Calculated properties

Task: estimate the PBEsol result for InMg7 (space group No. 187).
Answer: bulk modulus K 39 GPa

Q: What does PBEsol give for Y4AuZn2Al (space group R-3m)?
A: The bulk modulus K is 74 GPa.

Task: estimate the PET-MAD-S 1.6+D3(BJ) (machine-learned potential) result for AuCs4P2Rb (space group No. 166).
Answer: bulk modulus K 17 GPa

Task: estimate the PET-MAD-S 1.6 (machine-learned potential) result for ordered In0.5Ga0.5S0.5Te0.5 (space group No. 31) (remark: doubtful: it relaxed to a cell whose proportions differ from the given one's by over 8%).
Answer: bulk modulus K 20 GPa